Computed values

According to r²SCAN, Ga3AlP3As in Pmm2 has a lattice parameter along the a axis of 3.896 Å, a cell parameter along the b axis of 3.898 Å and a c-axis length of 11.02 Å.

According to PBEsol+SOC, SrAgVTe3 in P2_1/m has a net magnetization of 0.34 Bohr magnetons per atom.

At the GAM level, Sn4S3Se2Te3 in P3m1 shows a D(E) averaged from about 0.4 eV below to about 0.4 eV above EF of 0.256 states/eV per atom.

At the GGA-PBEsol level, the (0 1 0) LiO3 surface in Imm2 (7.5 Å thick layer) shows an electron work function of 6.25 eV.

At the r2SCAN+SOC level, NbRh in P2/m shows a D(E) averaged from about 0.4 eV below to about 0.4 eV above EF of 0.925 states/eV per atom.

At the GGA-PBEsol level, Sr2CaO3 in P-3m1 shows a direction-averaged hole mass mh (harmonic mean) of 0.820 m0, a Voigt–Reuss–Hill shear modulus of 63.48 GPa, a Young's modulus (Voigt–Reuss–Hill average) of 157.1 GPa, an elastic stiffness constant C11 of 179.5 GPa and an elastic stiffness constant C12 of 57.94 GPa.

According to r2SCAN+SOC, the (1 1 0) Ru4RhAl5 surface in P4/mmm (8.4 Å thick layer) has an electron work function of 4.78 eV.

According to r²SCAN, Co8CuIrAl10 in P2/m has a formation energy of -0.57 eV/atom.

At the r²SCAN level, ZrMnCu4 in F-43m shows a D(E) averaged from about 0.4 eV below to about 0.4 eV above EF of 0.640 states/eV per atom, a spin polarization ratio near the Fermi energy of -32.44 %, a Voigt–Reuss–Hill shear modulus of 66.10 GPa, a Young's modulus (Voigt–Reuss–Hill average) of 171.1 GPa, an elastic stiffness constant C11 of 216.1 GPa and an elastic stiffness constant C12 of 100.0 GPa.

According to HSE, the (0 1 0) Cs2BaSn2S4 surface in C2/m (8.3 Å thick layer) has a surface energy of 0.15 J/m^2.

According to HSEsol, a (010) film of Cd4ZnS5 (about 10 Å thick ({110} on the underlying cubic axes), with Se for the outermost S) has a theoretical min. direct gap of 2.273 eV.

At the r2SCAN+D3(BJ) level, a two-dimensional (2D) nanosheet of CuAs2Se in P3m1 (layer count 1) shows a ⟨dNN⟩ of 2.359 Å, a thickness t measured between outermost atomic centres of 4.362 Å and a lattice parameter along the a axis of 3.750 Å.

According to r²SCAN, BaSrNiBiO6 in I-4m2 has a calculated density of 7.380 g/cm³, a ⟨dNN⟩ of 2.131 Å, a mean Ba–neighbor distance (12 nearest neighbors) of 2.863 Å and a mean Sr–neighbor distance (12 nearest neighbors) of 2.863 Å.

According to r2SCAN+D3(BJ), a two-dimensional (2D) nanosheet of TaPtTe5 in Cmcm (layer count 2) has an electron work function of 4.83 eV.

According to rev-vdW-DF2, S_N in Ta2CN in Cmc2_1 (1 of 8 replaced) (remark: doubtful: it includes the strain energy of another functional's geometry) has a substitutional energy of 1.30 eV.

At the r²SCAN level, neutral H_i in FePd9Sn2 in P4/mmm (24-atom cell, chemical potentials of the pure elements) (remark: doubtful: it includes the strain energy of another functional's geometry) shows an energy of formation of -0.13 eV.

According to HSE, S_O (site 3 of 3) in La3BiO3 in C2/m (16.7% S substitution) has a theoretical widest band gap in the vicinity of the Fermi level of 0.694 eV and a theoretical ε(lowest unoccupied) − ε(highest occupied) of 0.694 eV.

According to r2SCAN+D4, La5Zn2Te in I4/mcm has a D(E) averaged from about 0.4 eV below to about 0.4 eV above EF of 1.068 states/eV per atom.

According to HSE, PbClBr in Pnma has a volume of 28.9 Å³ per atom.

At the DFT-LDA level, MgHf4S8 in C2/m shows a D(E) averaged from about 0.4 eV below to about 0.4 eV above EF of 0.347 states/eV per atom.

According to GGA-PBEsol, Ba3SrAu4Sn2 in C2 has a formation energy of -0.72 eV/atom.

According to DFT-LDA, the (1 0 0) YPt2Cu surface in I4/mmm (10.2 Å thick layer) (remark: doubtful) has a D(E) averaged from about 0.2 eV below to about 0.2 eV above EF of 0.480 states/eV per atom.

According to HISS, neutral C_i in Y8GeSe3S3 in R-3m (supercell of 30 atoms) has a D(E) averaged from about 0.4 eV below to about 0.4 eV above EF of 0.319 states/eV per atom.

According to GGA-PBEsol, Tl4Cr2F2I5Cl in C2/m has a net magnetization of 0.57 Bohr magnetons per atom.